{"compound": "TaPd2", "space_group": "Immm", "system": "Ti substituting for Pd, 1 in 18", "method": "DFT (PBEsol)", "density of states within about 0.4 eV of the Fermi energy [states/eV per atom]": 0.671}
{"compound": "rhombohedral Y2Ir3Ga", "space_group": "R-3m, No. 166", "method": "DFT-LDA", "density of states within about 0.4 eV of the Fermi energy [states/eV per atom]": 0.634}
{"compound": "cubic VCrFe2", "space_group": "F-43m, No. 216", "system": "tungsten at the chromium position, 1 out of 8", "method": "DFT (PBEsol)", "density of states within about 0.4 eV of the Fermi energy [states/eV per atom]": 1.058, "spin polarization near the Fermi level [%]": 22.52, "total spin moment per cell [Bohr magnetons]": 24.2, "max. atomic spin moment m_s [Bohr magnetons]": 1.849}
{"compound": "HfFe5B2", "space_group": "Immm", "method": "DFT (PBEsol)", "density of states within about 0.4 eV of the Fermi energy [states/eV per atom]": 0.699, "spin polarization near the Fermi level [%]": -22.37, "max. atomic spin moment m_s [Bohr magnetons]": 1.865}
{"compound": "orthorhombic Cr3C2", "space_group": "Cmcm, No. 63", "system": "nitrogen at the carbon position (6-fold site), 1 out of 12", "method": "HSE06 hybrid DFT", "remark": "doubtful: the cells may differ in a second way, such as a distortion that only some of them made, so their differences needn't come from the stated change", "density of states within about 0.4 eV of the Fermi energy [states/eV per atom]": 0.444}
{"compound": "hexagonal La2PdAgGe2", "space_group": "P-6m2, No. 187", "system": "gold at the silver position, 25% Au substitution", "method": "HSE06 hybrid DFT", "remark": "doubtful", "density of states within about 0.4 eV of the Fermi energy [states/eV per atom]": 0.404}
{"compound": "tetragonal BaMgPt2In", "space_group": "I-4m2, No. 119", "system": "germanium at the indium position, 1 out of 5", "method": "DFT-LDA", "density of states within about 0.4 eV of the Fermi energy [states/eV per atom]": 0.475}
{"compound": "tetragonal Ba2La4As3N2", "space_group": "I4/mmm, No. 139", "method": "r2SCAN+SOC", "density of states within about 0.4 eV of the Fermi energy [states/eV per atom]": 0.253}
{"compound": "monoclinic Pd5Au2Zn2", "space_group": "C2/m, No. 12", "system": "neutral zinc vacancy, calculated in a cell of 36 atoms", "method": "r2SCAN+SOC", "density of states within about 0.4 eV of the Fermi energy [states/eV per atom]": 0.545}
{"compound": "tetragonal ScZr12Al3", "space_group": "P4/mmm, No. 123", "method": "HSE06 hybrid DFT", "density of states within about 0.4 eV of the Fermi energy [states/eV per atom]": 0.787}
{"compound": "rhombohedral SrY2Al9", "space_group": "R-3m, No. 166", "system": "barium at the strontium position, 1 out of 4", "method": "DFT (PBEsol)", "density of states within about 0.4 eV of the Fermi energy [states/eV per atom]": 0.448}
{"compound": "NbCr2Se6", "system": "sheet", "method": "mBEEF", "density of states within about 0.4 eV of the Fermi energy [states/eV per atom]": 0.278, "spin polarization near the Fermi level [%]": 32.55, "max. atomic spin moment m_s [Bohr magnetons]": 2.882}
{"compound": "monoclinic Y3Cu2Ga7", "space_group": "C2/m, No. 12", "method": "DFT (PBEsol)", "remark": "doubtful: it relaxed to a cell whose proportions differ from the given one's by over 8%", "density of states within about 0.4 eV of the Fermi energy [states/eV per atom]": 0.324}
{"compound": "tetragonal TaNi3Al2", "space_group": "P4/mmm, No. 123", "method": "DFT-LDA", "density of states within about 0.4 eV of the Fermi energy [states/eV per atom]": 0.648}
{"compound": "MoAl4", "space_group": "Cm", "system": "Ge substituting for Al (site 1 of 7), 1 in 24", "method": "WC", "density of states within about 0.4 eV of the Fermi energy [states/eV per atom]": 0.309}
{"compound": "Hf3Ti3Al2", "space_group": "Pmmm", "system": "Sn substituting for Al, 1 in 8", "method": "DFT-LDA", "density of states within about 0.4 eV of the Fermi energy [states/eV per atom]": 1.064}